LiPtTi4 (P4/mmm) (-0.8% biaxial strain in the (110) plane) was studied in SCAN+rVV10, where its density of states within about 0.2 eV of the Fermi level equals 0.542 states/eV per atom.
Within HISS, CuNiTi4 (P4/mmm) is found to have a density of states within about 0.2 eV of the Fermi level of 0.460 states/eV per atom.
Within LDA, L21 GaMnCo2 is found to have a density of states within about 0.2 eV of the Fermi level of 0.524 states/eV per atom, a mean Fermi velocity of 1.934 10⁵ m/s, a spin polarisation near the Fermi level of 84.91 % and a largest spin moment on one atom of 2.509 μB. Experimentally, it has an ordered moment of 3 μB (L21, for Mn).
1T-PdTe2 (+1% uniaxial strain along [11-20]) was studied in WC, where its density of states within about 0.2 eV of the Fermi level equals 0.489 states/eV per atom and its mean Fermi velocity equals 6.315 10⁵ m/s.
Within PBEsol, HgNiRhSc (F-43m) is found to have a density of states within about 0.2 eV of the Fermi level of 0.615 states/eV per atom, a mean Fermi velocity of 3.366 10⁵ m/s, an elastic constant C11 of 140.0 GPa, an elastic constant C12 of 162.1 GPa and an elastic constant C44 of 67.52 GPa.
Ru2Y2GeSi (P4mm) (at 4 GPa) was studied in r2SCAN, where its density of states within about 0.2 eV of the Fermi level equals 0.600 states/eV per atom.
Within r2SCAN, Ru2ScP2 (I4/mmm) is found to have a density of states within about 0.2 eV of the Fermi level of 0.362 states/eV per atom, a Drude plasma energy (mean over directions) of 4.412 eV, a Drude plasma energy (in the basal plane) of 3.899 eV, a Drude plasma energy (along c) of 5.291 eV, a resistivity times mean free path, ρλ (mean over directions) of 15.06 10⁻¹⁶ Ω m² and a resistivity times mean free path, ρλ (in the basal plane) of 17.97 10⁻¹⁶ Ω m².
ZnAg3La4 (P4/mmm) (at 8 GPa) was studied in WC, where its density of states within about 0.2 eV of the Fermi level equals 0.994 states/eV per atom.